First-principles data

Formula; Space group; System; Theory; Remark; Result
I41/amd Sn(100) on a Pm-3m ThRh3(110) substrate, coincidence cell 2; -; -; r2SCAN+rVV10; -; "work of separation 3.56 J/m²; shortest distance across 2.60 Å; contact potential -0.219 eV"
Ga4AlAs5; R3m; partner: Mg(0001), face: (1 1 0); r2SCAN+rVV10; -; "work of adhesion to Mg(0001) by r2SCAN+rVV10 1.09 J/m²; wetting ratio with Mg(0001) by r2SCAN+rVV10 0.77; energy of the interface with Mg(0001) by r2SCAN+rVV10 0.50 J/m²"
F-43m SiGe(110) on a Fd-3m Si(100) substrate, coincidence cell 3; -; -; r2SCAN+rVV10; -; shortest distance across 2.32 Å
P-3m1 BaMg2As2(0001) on a P4mm BaTiO3(210) substrate; -; -; r2SCAN+rVV10; -; "work of separation 1.33 J/m²; shortest distance across 1.91 Å; interface dipole 0.471 eV"
Sn(100) on La2SiO5(−101) (X1 oxyorthosilicate structure); -; -; r2SCAN+rVV10; this method failed a lab check: a work of adhesion's change between two substrates; "work of separation 0.570 J/m²; work of adhesion (at most twice the metal's surface energy) 0.569 J/m²; contact angle 92.4 degrees"
P63/mmc Mg(10-10) on Pbca HfO2(010); -; -; r2SCAN+rVV10; -; shortest distance across 1.97 Å
R-3m Y2C(10-14) on Pnma ScAlO3(100); -; -; r2SCAN+rVV10; this method failed a lab check: work of separation; work of separation 1.51 J/m²
PtSi contact on Ge(110); -; -; r2SCAN; -; interface energy 0.699 J/m²
R-3m PdCoO2(01-12) on Fm-3m Cu(111), fit 2; -; -; r2SCAN+rVV10; -; "work of separation 2.14 J/m²; shortest distance across 1.95 Å; contact potential 0.190 eV"
Ag(001)–AlF3(10−10) interface; -; -; r2SCAN+rVV10; this method failed a lab check: a work of adhesion's change between two substrates; "work of separation 0.220 J/m²; work of adhesion (at most twice the metal's surface energy) 0.220 J/m²; contact angle 146 degrees"
junction between GaSb and In0.3125Al0.375Ga0.3125As0.6875Sb0.3125 on GaSb(001); -; -; HSE06+SOC; -; "hole barrier from the first layer into the second 0.398 eV; computed first layer's gap 0.589 eV"
amorphous Al2O3 with an In3Ca overlayer; -; -; r2SCAN with HSE06 band edges; "a learned potential made the glass; doubtful"; hole barrier 4.92 eV
Fm-3m TiN(100) on a R-3m KPrS2(10-14) substrate; -; -; r2SCAN+rVV10; -; "shortest distance across 2.72 Å; interface dipole 0.231 eV"
ScNiP; Pnma, No. 62; species: Al, start: crystal; r2SCAN; -; "energy given off on taking up solid Al 0.90 eV per Al atom; mass that the first step takes up as Al 20.0 %"
P63/mmc Ti2AlC(0001) on a P63mc GaN(10-10) substrate; -; -; r2SCAN+rVV10; this method failed a lab check: work of separation; work of separation 4.02 J/m²
P4/nmm LaCuOSe(102) on an I41/amd BaCu2O2(001) substrate; -; -; r2SCAN+rVV10; -; "work of separation 1.17 J/m²; shortest distance across 1.89 Å; interface dipole 1.68 eV"
bilayer of AlO(OH); -; -; r2SCAN+rVV10; -; "work of separation 0.936 J/m²; shear stiffness 151 GPa/nm; gap between the layers' outermost nuclei 0.522 Å"
Cmc21 Bi2GeO5(100)/F-43m AlP(100) heterojunction; -; -; r2SCAN+rVV10 with HSE06 band edges; -; "valence offset (film less substrate) -0.997 eV; conduction offset (film less substrate) 0.270 eV"
bilayer of NbOCl2; -; -; r2SCAN+rVV10; -; "work of separation 0.215 J/m²; shear stiffness 23.3 GPa/nm; gap between the layers' outermost nuclei 2.35 Å"
P63/mmc ZrNi3(0001) on a Pmmn RuB2(100) substrate; -; -; r2SCAN+rVV10; -; "work of separation 4.40 J/m²; shortest distance across 2.03 Å; contact potential -0.436 eV"
P-62m TaN(10-10) on a Pm-3m YPt3(111) substrate; -; -; r2SCAN+rVV10; -; "work of separation 4.69 J/m²; shortest distance across 2.21 Å; contact potential -0.588 eV"
monolayer WSe2 stacked on monolayer BiITe; -; -; r2SCAN+rVV10 with HSE06 band edges; -; electron barrier from the lower sheet into the upper 1.08 eV
Fd-3m NdMg2(111) on I41/amd TaBO4(100); -; -; r2SCAN+rVV10; -; "shortest distance across 2.37 Å; interface dipole -1.07 eV"
Pm-3m LaB6(111) on a P6/mmm YCu5(0001) substrate; -; -; r2SCAN+rVV10; -; "work of separation 2.59 J/m²; shortest distance across 2.17 Å; contact potential -0.179 eV"
Pm-3m Ca3SnO(110) on a Pm-3m CsCl(110) substrate; -; -; r2SCAN+rVV10; -; "work of separation 0.364 J/m²; shortest distance across 2.82 Å; interface dipole 1.24 eV"
P4/mcc NbTe4(110)/C2/c Nb2O5(001) Schottky contact; -; -; r2SCAN+rVV10 with HSE06 band edges; this method failed a lab check: a barrier's change between two metals on one substrate; "electron barrier 0.298 eV; hole barrier 3.81 eV"
Fm-3m K2S(110)/P21/c As2Se3(010) heterojunction; -; -; r2SCAN+rVV10 with HSE06 band edges; -; "valence offset (film less substrate) -0.511 eV; conduction offset (film less substrate) 0.880 eV"
Pm-3m SrMnO3(100)/I-4 Cu2ZnSnS4(100) heterojunction; -; -; r2SCAN+rVV10 with HSE06 band edges; -; "valence offset (film less substrate) -0.585 eV; conduction offset (film less substrate) 0.0359 eV"
amorphous Al0.7Y0.3O1.5/GaN interface; -; -; r2SCAN; a learned potential made the glass; "insulator density 3.66 g/cm³; insulator's optical permittivity 3.00"
HfSn; P213; -; PBEsol; -; formation energy -0.34 eV per atom
Fm-3m Al(111) on a P-3m1 SrMg2As2(10-11) substrate; -; -; r2SCAN+rVV10; -; "shortest distance across 2.64 Å; interface dipole 1.17 eV"
CeSb; Fm-3m, No. 225; -; r2SCAN; -; "shear modulus 33 GPa; Young's modulus 82 GPa"